r²SCAN run on amorphous-phase InGaZnO4, In atom (neighbours O at 2.12, 2.26 and 2.49 Å; H at 1.88 Å; nearest metal Ga at 2.87 Å; 1.88 Å from the defect) with the most spin in its sphere at an O vacancy with one H 2.7 Å away (charge 0; as H on metal; the missing O was bonded to 1 In, 1 Ga and 1 Zn; the metals nearest to the vacant site are In at 2.0 Å, Zn at 2.1 Å, Zn at 2.3 Å, Zn at 3.1 Å and In at 3.2 Å) (remark: not checked against measurements; a learned potential made the glass; the structure isn't a minimum in HSE06; it may ionize in a larger cell; this method's Ga and In couplings were 30 to 70% too small in two measured radicals; the isotropic part lacks core polarization; this form is never the stable one in HSE06) finished: isotropic ¹¹⁵In hyperfine coupling = 4629 MHz, principal ¹¹⁵In hyperfine value (smallest in size) = 4565 MHz, principal ¹¹⁵In hyperfine value (middle in size) = 4572 MHz, principal ¹¹⁵In hyperfine value (largest in size) = 4750 MHz